DFT results

Calculations on the gas-phase reaction Ba(OiPr)2 → BaH(OiPr) + Me2CO with PBE0-D3(BJ) (remark: not checked against measurements) yield a ΔH_rxn at 298 K of 218.7 kJ/mol and a ΔS of reaction at T = 298 K and p = 1 bar of 181 J/(mol K).
With HSE06+D3(BJ)//r2SCAN+rVV10, we obtain for Nb ad-cluster of 2 atoms on Si(111) with full H termination, one H to each top Si atom (lowest-energy isomer located, incl. any surface reaction) (remark: the same calculation in r2SCAN+rVV10 missed its lab check; it reacts with the surface, and a lower structure may well be missing) an Eb/n relative to isolated adatoms (positive = attractive) of 0.89 eV and an Eb/n relative to isolated gas-phase atoms (positive = bound) of 4.39 eV.
Calculations on LaNi2Si2 [I4/mmm] (r2SCAN-optimized geometry) with PBEsol + Boltzmann transport with a constant mean free path (remark: the same calculation in r2SCAN missed its lab check) yield an apparent charge-carrier density from the modulus of the mean Hall constant at 295 K of 9.97 ×10²² cm⁻³ and a carrier Hall mobility normalised to a mean free path of 1 nm at 295 K of 0.559 cm²/(V s).
With ωB97M(2) with measured sublimation enthalpies and rev-vdW-DF2's formation energy of the solid, we obtain for the reaction Nb(CH3O)5(g) + Si2Cl6(g) + 1/2 H2(g) → NbSi2(s) + 5 HCHO(g) + 6 HCl(g) (remark: the same calculation in ωB97M-V missed its lab check) an enthalpy of reaction at 298 K of 10.35 eV.
Calculations on a C atom (bonded to O and 2 C, and to 2 W of the surface) of intact adsorbed acetylacetone (enol) on bare W(110) (coverage 0.88 per nm²) with r2SCAN ΔSCF on r2SCAN+rVV10 geometries (remark: its lab check passed, but had no case like this) yield a BE(C 1s) relative to the Fermi edge with single-line experimental calibration of 286.27 eV.
With LDA, we obtain for BeO in the rock-salt structure (stress-free, space group Fm-3m, pseudocubic axes a ≤ b ≤ c, single domain at 0 K and fixed strain) (remark: not checked against measurements; the rock-salt cell is probably only metastable; the soft mode is very sensitive to the pseudopotentials) an effective dielectric constant along the c axis over a ±1 MV/cm field range of 167, an induced polarisation along the c axis at 1 MV/cm of 14.72 μC/cm2 and a charged energy density for a c-axis field of 1 MV/cm of 6.34 J/cm³.
Calculations on a C atom (bonded to 2 H, O and C) of intact adsorbed EtOH on clean (-111)-oriented monoclinic HfO2 surface (surface coverage 0.76 nm⁻²) with r2SCAN ΔSCF on r2SCAN+rVV10 geometries (remark: its lab check passed, but had no case like this) yield a C 1s binding energy (referenced to the vacuum level of the adsorbate-free surface, calibrated to one measured line) of 291.89 eV.
With RPBE ΔSCF on r2SCAN+rVV10 geometries, we obtain for a surface Mo atom (bonded to 10 Mo, and to N of the adsorbate; 0.1 Å above the adsorbate-free surface's top heavy atom) beside intact adsorbed NEt3 on clean Mo(110) (surface coverage 0.89 nm⁻²) (remark: its lab check passed, but had no case like this) a BE(Mo 3d5/2) relative to the Fermi edge with single-line experimental calibration of 227.77 eV and a Mo 3d5/2 core-level shift with respect to the substrate line of -0.12 eV.
With r2SCAN, we obtain for interstitial H in niobium subnitride (Nb2N) [P-31m] (alternative low-energy configuration, H coordinated to 6 Nb and 2 N, 2.17 Å from the closest Nb site of the defect-free lattice) (remark: rough, from a coarse k-mesh) an Ω_rel of 0.8 Å^3.
With r2SCAN+rVV10//rev-vdW-DF2, we obtain for dmap adsorbed on Cu(111) (dmap: 1-dimethylamino-2-propoxide) (remark: the same calculation in rev-vdW-DF2 missed its lab check) a ΔEf [CH4(g)/H2O(g)/NH3(g)/H2(g) reference] of 3.73 eV.
Calculations on the reaction O-H* + SiH2(NEt2)2 → O-SiH(NEt2)2* + H2 (first ligand exchange) on (101) face of α-cristobalite (SiO2) bearing 4.9 single silanols (≡Si–OH) per square nanometre (1.63 nm² supercell) with HSE06-D3(BJ)//r2SCAN+rVV10 yield a slab LUMO energy relative to vacuum after the reaction step (any gaseous product removed) of -0.87 eV.
With rev-vdW-DF2, we obtain for Ti on Mo's site beside an adatom of H in free-standing monolayer 2H-MoS2 (remark: the same atoms are lower as another defect; such values missed their lab check) an ε(0/+) − Ev of -0.19 eV, a donor ionization energy (0/+) of 1.92 eV, a position of the +1/0 defect transition level relative to E_vac of -6.35 eV, an acceptor ionization energy (-/0) of 0.68 eV, an Ec − ε(-/0) of 1.05 eV and a position of the 0/-1 defect transition level relative to E_vac of -5.48 eV.
Calculations on a pair of neutral Kr and Hg atoms in vacuum (lowest state found, repulsive part of V(R), classical collision of moving Hg with stationary Kr, lab-frame projectile energy) with scalar-relativistic r2SCAN (remark: not checked against measurements) yield an elastic stopping cross section at 339 eV of 751 eV Å², an elastic stopping cross section at 1018 eV of 1440 eV Å², an elastic stopping cross section at 3394 eV of 2740 eV Å² and an elastic stopping cross section at 10181 eV of 4490 eV Å².
Calculations on Si3Ge (P-4m2) doped with antimony to 2.5×10²⁰ cm⁻³ (2.08% of the germanium sites) (ordered alloy, neutral dopants in a periodic supercell, undoped r2SCAN lattice parameters, without SOC) with TASK on r2SCAN geometries (remark: not checked against measurements) yield a host-core-aligned shift of the valence band maximum (VBM) with doping of -0.014 eV, a valence-band-edge spectral weight after doping of 99 %, an atom-projected weight of Sb at the valence band edge EV of 0.7 %, a shift of the conduction band minimum on doping, referenced to the host atomic cores of -0.064 eV, a Bloch character retained by the conduction band edge of 98 % and a Sb-projected weight of the conduction-band edge of 2.6 %.
Calculations on the reaction SiMe2(nBu)(NMe2) → C8H20NSi* + H* (by C-H scission, with the H going to the surface's N; SiMe2(nBu)(NMe2) = butyl(dimethylamino)dimethylsilane) on clean TiN (100) facet (1.16 nm² supercell) with r2SCAN+rVV10 yield a bond distance of the new H-N bond in the final state of 1.03 angstrom.
With r2SCAN + T-matrix and Boltzmann transport, we obtain for a Zn-for-Zr substitution in monoclinic zirconium oxide [P2_1/c] (q = -2, defect density 1×10²⁰ cm⁻³, without phonon-carrier scattering, orientational average) (remark: this method missed its lab check on dopants that give free carriers; the defect's scattering is probably a little low; the host's anharmonic force constants fit less well than usual) a lattice thermal conductivity (LTC) at T = 200 K of 12.1 W m⁻¹ K⁻¹, a lattice thermal conductivity (LTC) at T = 400 K of 6.76 W m⁻¹ K⁻¹ and a lattice thermal conductivity (LTC) at T = 600 K of 4.92 W m⁻¹ K⁻¹.